| compound | space group | functional | remark | enthalpy of formation [eV per atom] |
|---|---|---|---|---|
| Nb4GaSiN2 | P-6m2 | HSE06 | doubtful: it includes the strain energy of another functional's geometry | -0.77 |